According to PET-OMat-S (machine-learned potential), Ag2Mg2Sr in I4/mmm, no. 139 (on the lattice of SrMg2Zn2) has a K0 of 43 GPa.